DFT results

selenium(IV) oxide (SeO2) (#40) was studied in PBEsol, where its softest optical mode frequency at q = 0 (negative if unstable) equals 109.2 1/cm.